We ran HSE06@PBE on hafnium silicate(100) surface [#31] (7.5 Å thick film) and found that its electron affinity is 2.27 eV.
Experimentally, HfO2 (phase not stated) has an electron affinity of 2.7 eV. When tetragonal hafnium oxide(100) surface (7.2 Å thick film) is calculated with WC, the electron affinity is 2.14 eV.